DFT results

SCAN predicts that tetragonal BaLaTi$_{2}$O$_{6}$ [#123] has a DOS within ~0.2 eV of E$_{F}$ of 0.273 states/eV per atom.
HSE06 gives rhombohedral BaGa$_{2}$GeO$_{6}$ [#148] an average volume per atom of 14 Å3/atom.
PET-OMat-S (machine-learned potential) predicts that tetragonal TiFe$_{3}$Ga$_{2}$ [#123] has a Voigt–Reuss–Hill shear modulus of 72.75 GPa, a Young's modulus (Voigt–Reuss–Hill average) of 186.0 GPa, a C$_{11}$ of 203.0 GPa, a C$_{12}$ of 98.53 GPa, a C$_{13}$ of 107.7 GPa and a C$_{33}$ of 228.4 GPa.
TASK gives MgCd4S3Se2 [R3m] a computed bandgap of 2.5 eV.
r2SCAN+D3(BJ) gives monoclinic Hf$_{2}$Zr$_{2}$S$_{5}$Se$_{3}$ [#6] (shear strain of +1.5% between the [100] and [010] directions) a directional harmonic mean hole mass ⟨1/m$_{h}$*⟩⁻¹ of 0.306 m_e, a strain-induced change in total energy of 0.914 meV atom⁻¹ and a τ$_{shear}$ of 0.829 GPa.
HSE06+D3 gives orthorhombic C$_{4}$H$_{6}$N$_{2}$Te$_{2}$Ge [#59] a computed smallest direct gap of 3.821 eV.
r²SCAN predicts that Co6NiTa2V2 [P3m1] (-4.5% biaxial strain in the (0001) plane) has an out-of-plane strain normal to (0001) of 4.064 %.
PBEsol gives Ni3InSnS2 [R-3m] a DOS within ~0.2 eV of E$_{F}$ of 0.497 states/eV per atom.
LDA gives tetragonal MgScAlTe$_{4}$ [#82] (ε = +1% along [110], all other strain components zero) a computed bandgap of 1.2 eV.
r2SCAN-L gives trigonal ordered Si$_{0.5}$Ge$_{0.5}$ [#164] an average volume per atom of 21 Å3/atom.
rev-vdW-DF2 gives orthorhombic CH$_{3}$Cl [#36] a computed bandgap of 5.7 eV.
PBEsol predicts that monoclinic Na$_{2}$AuCuSe$_{2}$ [#12] has a mean distance d$_{avg}$ of the 9 nearest atoms from the Na site of 3.221 Å.
SevenNet-0 (machine-learned potential) predicts that orthorhombic Sr$_{2}$Bi$_{2}$S$_{7}$ [#74] has an average volume per atom of 27 Å3/atom.
HSE06 gives tetragonal CrPd$_{2}$Ag [#123] (remark: doubtful: it includes the strain energy of another functional's geometry) an enthalpy of formation of -0.2 eV atom⁻¹.
r²SCAN gives Rb2Sc2Bi2Te [I4/mmm] (on the lattice of Rb2Sc2Bi2Se) a computed bandgap of 0.0 eV.
r2SCAN+SOC predicts that rhombohedral Hf$_{2}$Nb$_{2}$WC$_{5}$ [#160] (ordering with R3m symmetry, 10% of pairs unlike) (remark: doubtful: it includes the strain energy of another functional's geometry) has an energy relative to the R3m ordering with 20% unlike pairs of 21.35 meV atom⁻¹.
SevenNet-l3i5 (machine-learned potential) predicts that tetragonal Ta$_{8}$Mo [#139] has an average volume per atom of 18 Å3/atom.
r2SCAN+rVV10 gives monoclinic Sc$_{2}$PdSi$_{2}$ [#12] a computed bandgap of 0.0 eV.
HSE06 predicts that CrAs2 [P63/mmc] has an average volume per atom of 17 Å3/atom.
r2SCAN+D3(BJ) gives Mo3ReS6Te2 [Cm] (at 4 GPa) an a of 25.43 Å, a lattice constant b of 3.190 Å, a unit-cell parameter c of 5.560 Å, a density ρ of 6.908 g/cm³, a nearest-neighbor distance averaged over all atoms of 2.432 Å and a distance from rhenium to the closest atom in its first coordination shell of 2.353 Å.
SevenNet-l3i5 (machine-learned potential) gives tetragonal Cd$_{2}$HgSe$_{3}$ [#139] an enthalpy of formation of -0.3 eV atom⁻¹.
r²SCAN gives monoclinic KAgZnO$_{2}$ [#12] an enthalpy of formation of -1.1 eV atom⁻¹.
PBEsol predicts that trigonal RbCaSbBr$_{6}$ [#163] (remark: doubtful) has a m$_{e}$* of 3.80 m_e.
r²SCAN gives monoclinic ordered Sn$_{0.5}$Ge$_{0.125}$Si$_{0.375}$ [#8] an a of 14.15 Å, a lattice constant b of 4.258 Å, a unit-cell parameter c of 7.406 Å, a density ρ of 4.773 g/cm³, a nearest-neighbor distance averaged over all atoms of 2.501 Å and a conventional unit cell angle β of 99.88 °.